First-principles data

CsBaAs [Pnma] by r2SCAN+rVV10 shifted to the HSE06 gap => refractive index n along [100] at λ = 589 nm 3.33, b-axis refractive index at 589 nm 3.08, refractive index n in the crystallographic c direction at λ = 589 nm 3.11
CdNpCl6 [C2/m] by r2SCAN+rVV10 shifted to the HSE06 gap => b-axis refractive index at 589 nm 1.84, refractive index at 589 nm in a direction 52° from the a axis 1.89, RI at 589 nm (34° from the c axis) 1.90
TlCdHfF7 [Cmcm, orthorhombic] by r2SCAN shifted to the HSE06 gap => refractive index n along [100] at λ = 589 nm 1.63, b-axis refractive index at 589 nm 1.64, refractive index n in the crystallographic c direction at λ = 589 nm 1.63
PbLu2F8 [C2/m, monoclinic] by r2SCAN shifted to the HSE06 gap+SOC => refractive index (589 nm, nearly ⊥ ab plane) 1.69, refractive index at 589 nm in a direction 9° from the a axis 1.70, b-axis refractive index at 589 nm 1.72
Mg30AlSnO32 [P4/mmm, tetragonal] by r2SCAN shifted to the HSE06 gap => real part of the refractive index at 589 nm with the electric field perpendicular to c 1.84, refractive index n in the crystallographic c direction at λ = 589 nm 1.83
La3SiN4F [Pnma, orthorhombic] by r2SCAN shifted to the HSE06 gap => refractive index n along [100] at λ = 589 nm 2.60, b-axis refractive index at 589 nm 2.59, refractive index n in the crystallographic c direction at λ = 589 nm 2.51
K2AgAs [Cmcm] by r2SCAN+rVV10 shifted to the HSE06 gap => refractive index n along [100] at λ = 589 nm 2.67, b-axis refractive index at 589 nm 3.34, refractive index n in the crystallographic c direction at λ = 589 nm 3.60
RbLiPb2Cl6 [R3] by r2SCAN shifted to the HSE06 gap+SOC => real part of the refractive index at 589 nm with the electric field perpendicular to c 2.02, refractive index n in the crystallographic c direction at λ = 589 nm 2.01
Rb3GeSe3 [C2/m, monoclinic] by r2SCAN+rVV10 shifted to the HSE06 gap => b-axis refractive index at 589 nm 2.21, refractive index at 589 nm in a direction 7° from the a axis 2.21, refractive index (589 nm, nearly ⊥ ab plane) 2.23
MgGa2TiO6 [R3] by r2SCAN shifted to the HSE06 gap => real part of the refractive index at 589 nm with the electric field perpendicular to c 2.07, refractive index n in the crystallographic c direction at λ = 589 nm 2.01
PrBiO2Cl2 [P4mm, tetragonal] by r2SCAN shifted to the HSE06 gap => real part of the refractive index at 589 nm with the electric field perpendicular to c 2.26, refractive index n in the crystallographic c direction at λ = 589 nm 2.18
KLiMg2Br6 [C2/c, monoclinic] by r2SCAN+rVV10 shifted to the HSE06 gap => b-axis refractive index at 589 nm 1.69, refractive index at 589 nm in a direction 7° from the a axis 1.69, refractive index (589 nm, nearly ⊥ ab plane) 1.70
PdNpCl6 [C2/m, monoclinic] by r2SCAN+rVV10 shifted to the HSE06 gap => b-axis refractive index at 589 nm 2.06, refractive index at 589 nm in a direction 14° from the a axis 2.17, RI at 589 nm (19° from the c axis) 2.21
EuFe2Cl8 [P2/c] by r2SCAN+U+rVV10 shifted to the HSE06 gap => b-axis refractive index at 589 nm 1.19, refractive index n in the crystallographic c direction at λ = 589 nm 1.08, refractive index n along [100] at λ = 589 nm 1.75
TiSnF6 [P2/c, monoclinic] by r2SCAN+rVV10 shifted to the HSE06 gap => refractive index at 589 nm in a direction 12° from the a axis 1.70, b-axis refractive index at 589 nm 1.71, RI at 589 nm (32° from the c axis) 1.75
CsCdUBr6 [P312, trigonal] by r2SCAN+U shifted to the HSE06 gap => real part of the refractive index at 589 nm with the electric field perpendicular to c 1.85, refractive index n in the crystallographic c direction at λ = 589 nm 1.78